DFT results

* amorphous WO3 with 4.1 OH per nm² (a model of tungsten's native oxide) versus amorphous HfO2 with 6.7 OH per nm², initial uptake of tetrakis(dimethylamido)hafnium after the inhibitor trimethoxy(propyl)silane (100 Pa; a layer with a one-molecule gap in each cell wherever it stays), precursor at 10 Pa: transition-state theory on r²SCAN+rVV10 (no better than guessing on published processes) (remark: this method missed its lab check on sticking probabilities; first steps on ideal surfaces, not a film's selectivity; one patch of a glass that a learned potential made; the limits are for a further step that takes 1 s or no time; this approach missed its lab check on selectivity; uptake on oxidised W is rough) lower limit of log10 of the uptake rate on oxidised W over that on HfO2 (150 °C) 2.2, upper limit of log10 of the uptake rate on oxidised W over that on HfO2 (150 °C) 9.7
* gaseous Re(OH)2⁻, quintet, anion of: dihydroxorhenium: ωB97M-V//ωB97X-D3(BJ) electronic energy of the triplet relative to the quintet 0.46 eV
* α-Al2O3 (R-3c), interstitial In atom, in the lowest form on its migration path: r²SCAN (remark: not checked against measurements) relaxation volume (charge +3, Fermi level at the valence band top) 23.5 Å³, relaxation volume (charge +3, Fermi level at the conduction band bottom) 47.3 Å³
* gaseous ZnF2, 10 Pa in 100 Pa of N2: unimolecular rate theory on ωB97M(2)//PBE0-D3(BJ) (remark: the same calculation in ωB97M-V missed its lab check on main-group rates) log10 of an upper bound on the total one-step unimolecular decomposition rate in s⁻¹ (100 °C) -57.6, log10 of an upper bound on the total one-step unimolecular decomposition rate in s⁻¹ (200 °C) -43.1, log10 of an upper bound on the total one-step unimolecular decomposition rate in s⁻¹ (300 °C) -33.7, log10 of an upper bound on the total one-step unimolecular decomposition rate in s⁻¹ (400 °C) -27.2
* tetragonal rutile SnO2, substitutional Cl on the O site, with the pure elements as reservoirs: r²SCAN with HSE06 band edges (remark: not converged with the cell's size; not checked against measurements) formation energy with Fermi level in mid gap 2.35 eV, most stable charge with Fermi level in mid gap 1 e
* a-InGaZnO4 obtained at a quenching rate of 270 K ps⁻¹, O atom (bonded to 2 In and 1 Ga; 3.25 Å from the defect) at an O vacancy (charge +2; the missing O was bonded to 3 In and 1 Ga; nearest metals In at 2.2 Å, In at 2.3 Å, Ga at 2.3 Å, In at 2.7 Å and In at 3.4 Å): HSE06 on r²SCAN geometries (remark: such values missed their lab check; a learned potential made the glass; the structure isn't a minimum in HSE06; the sign means little, as η is near 1) quadrupole coupling C_Q of ¹⁷O 3.96 MHz
* NH2OH-induced W-O bond rupture in the WO2(OH)-OWO2OH cluster model of WO3 in aqueous media with the reagent's O as the donor atom, 3 further explicit waters, etchant at 1 mol/L, a path on which the metal first binds the new group: PBE0-D3(BJ)/SMD//B3LYP-D4 (remark: this method missed its lab check; no saddle was found, so a constrained structure stands in for it; in ωB97M-V/SMD it lies below a neighboring minimum, so is no barrier from that side; includes the metal's uptake of water; the metal may hold too few waters; forms with a further bridge, which can be much lower, were left out) Gibbs energy of the third transition state relative to the separated reactants (W-O breaks, 25 °C) 6.2 kJ/mol
* normal-density SiO2 continuous random network generated by bond switching, one Ar atom, at one cell's lowest site, centred 2.89 Å from the nearest atom of the undisturbed glass, closest contact Ar to O 2.98 Å: PBE0-D3(BJ) on r²SCAN+rVV10 geometries (remark: not checked against measurements; the glass is a bond-switching model) solution energy (from the free gas, negative if bound) -0.12 eV
* C2H6(ads) → 2 CH3(ads) on TiN(100) with N/Ti termination: r²SCAN+rVV10//rev-vdW-DF2 (remark: the same calculation in rev-vdW-DF2 missed its lab check) activation barrier from the adsorbed reactant 2.92 eV, energy of the transition state relative to the gas-phase reactant 2.60 eV
* an O vacancy with 2 N in place of 2 O beside it near the interface of amorphous HfO2 on amorphous InGa3Zn2O8, 0.2 Å into the amorphous HfO2 from interface 1: r²SCAN (remark: one site in one model; shallow levels aren't counted; includes a wider rearrangement of the stack; the defect moves or rebonds away from this site; a nearby site is lower; a lower state of another sort isn't counted) stable charge with the Fermi level at the VBM of amorphous InGa3Zn2O8 4 e, stable charge with the Fermi level at the CBM of amorphous InGa3Zn2O8 3 e
* TiF4 on Si-terminated C54 TiSi2(111) with 17.6 preadsorbed Ti atoms per nm², 1.36 nm² cell: optB88-vdW//rev-vdW-DF2 (remark: the same calculation in rev-vdW-DF2 missed its lab check on clean surfaces; the program warned about an electronic state; it binds differently on the clean surface) change in adsorption energy from the clean surface (positive if weaker) -4.42 eV
* dissociation of PH2(OH)⁺ into PH2⁺ and OH in the gas phase: ωB97M-V//ωB97X-D3(BJ) (remark: not checked against measurements) dissociation energy at 0 K 4.31 eV
* [Ga(NH3)4(H2O)2]3+ cation in aqueous media, octahedral, singlet: B3LYP-D4/C-PCM with no outer waters bond length from Ga to ammonia 2.054 Å, bond length from Ga to water 2.121 Å
* a shorted capacitor of tetragonal (P4mm) KNbO3 (001) between SrO-ended SrIrO3(001) electrodes, 17 cation planes thick, ending in NbO2, cubic perovskite SrIrO3 strained to fit the film, abrupt single-domain model: HSE06 band edges on the r²SCAN+rVV10 line-up (remark: this method missed its lab check; sensitive to the k-mesh; carriers spilled into the film in r2SCAN+rVV10, so barriers and fields reflect a pinned band edge, not the interface) electron barrier (interface that the polarization points away from) 0.30 eV, electron barrier (interface that the polarization points toward) -0.29 eV, hole barrier (interface that the polarization points away from) 2.60 eV, hole barrier (interface that the polarization points toward) 3.20 eV
* the reaction Ru(acac)3(g) + 3 CH3OH(g) → Ru(s) + 15/2 CH3CHO(g) + 3/2 CH2CO(g), acac: acetylacetonate: r²SCAN+rVV10//rev-vdW-DF2 (remark: this method missed its lab check, putting depositions too far uphill) electronic reaction energy 5.21 eV, reaction free energy with each gas at 1 bar (200 °C) 0.17 eV, reaction free energy with each gas at 1 bar (300 °C) -0.74 eV, reaction free energy with each gas at 1 bar (400 °C) -1.63 eV
* the gas-phase dissociation ZrF4(SMe2) → ZrF4 + Me2S: ωB97M-V//ωB97X-D3(BJ) (remark: not checked against measurements) bond dissociation energy at 0 K 0.72 eV
* Al2La (Fd-3m), V_Al–V_La complex: r²SCAN + transition-state theory with r²SCAN vibrations (remark: this method missed its lab check on diffusion in compounds) log10 of the defect's own diffusion coefficient in cm²/s at 300 °C -9.9
* amorphous In-Ga-Zn oxide (In:Ga:Zn = 2:1:1), Zn atom (bonded to 4 O; 3.21 Å from the defect) at an O vacancy (charge 0; the missing O was bonded to 1 In and 2 Ga; nearest metals Ga at 1.6 Å, Ga at 1.6 Å, In at 2.1 Å, Zn at 3.2 Å and In at 3.2 Å): HSE06 on r²SCAN geometries (remark: such values missed their lab check; a learned potential made the glass; the sign means little, as η is near 1) quadrupole coupling C_Q of ⁶⁷Zn -27.2 MHz
* NiAl (Pm-3m), isolated 0.61 nm thick (110) slab, 3 atomic layers, with 8.6 N atoms/nm² adsorbed in an ordered layer on the top face: RPBE on rescaled r²SCAN geometries (remark: this method missed its lab check on elements' work functions) work function (mean of the top and bottom faces) 5.12 eV
* H_i in a-Ga-Zn-O (Ga:Zn = 1:2), 156-atom sample no. 2: r²SCAN + transition-state theory (remark: a learned potential made the glass; not checked against measurements) ratio of the proton's diffusivity to the deuteron's (at 100 °C) 2.1, ratio of the proton's diffusivity to the deuteron's (at 200 °C) 1.8, ratio of the proton's diffusivity to the deuteron's (at 300 °C) 1.6, ratio of the proton's diffusivity to the deuteron's (at 400 °C) 1.5
* hydrogen-terminated Ge(001)-2×1 surface, neutral As atom on Ge's site, 1.28 nm² cell: HSE06-D3(BJ)//r²SCAN+rVV10 (remark: r2SCAN+rVV10 missed its lab check) segregation energy from the ninth atomic layer to the top atomic layer (negative if favourable) 0.09 eV, segregation energy from the ninth atomic layer to the second atomic layer (negative if favourable) -0.17 eV, segregation energy from the ninth atomic layer to the third atomic layer (between the dimer rows) (negative if favourable) 0.00 eV, segregation energy from the ninth atomic layer to the third atomic layer (under a dimer row) (negative if favourable) -0.17 eV, segregation energy from the ninth atomic layer to the fourth atomic layer (between the dimer rows) (negative if favourable) 0.00 eV, segregation energy from the ninth atomic layer to the fourth atomic layer (under a dimer row) (negative if favourable) -0.08 eV
* chlorine-terminated Si(001)-2×1 surface, neutral Ga atom on Si's site, 2.36 nm² cell: RPBE//r²SCAN+rVV10 (remark: r2SCAN+rVV10 missed its lab check) segregation energy from the ninth atomic layer to the sixth atomic layer (negative if favourable) -0.02 eV, segregation energy from the ninth atomic layer to the top atomic layer, with that site's Cl gone to the gas as ½ Cl2 (negative if favourable) 1.04 eV
* hydroxylated m-ZrO2(-111) (4.5 μ-OH per nm²), band of the O-H stretch of weakly hydrogen-bonded OH bonded to two Zr (one mode per cell) at the reacting site after the step O-H* + HfCl4 → O-HfCl3* + HCl, 1.3 nm² cell: r²SCAN+rVV10 (remark: such values missed their lab check in r2SCAN+rVV10; the product may have lower forms) harmonic wavenumber 3669 cm-1, harmonic wavenumber with D in place of H 2671 cm-1
* elementary step CH2C(CH)OH* + * → CH2C(CH)O* + H* on Ni(111): r²SCAN+rVV10//rev-vdW-DF2 (remark: not checked against measurements) reaction energy (each species adsorbed separately) -0.03 eV